Q: What does LAK on r2SCAN geometries give for a Zn atom (neighbours O at 1.90, 1.92 and 2.01 Å; nearest metal Ga at 2.83 Å; 2.14 Å from the defect) at an O vacancy (charge +1; the missing O was bonded to 1 Ga and 3 Zn; nearest metals Ga at 1.8 Å, Zn at 1.9 Å, Zn at 2.1 Å, Zn at 2.6 Å and Zn at 3.3 Å) in amorphous In-Ga-Zn oxide (In:Ga:Zn = 1:3:6) (remark: a learned potential made the glass; this form is never the stable one in HSE06)?
A: The local s spin magnetization inside the PAW sphere is 0.004 electrons, the p-orbital spin population in the atom's PAW sphere is 0.018 electrons and the on-site d spin population (PAW sphere) is 0.016 electrons.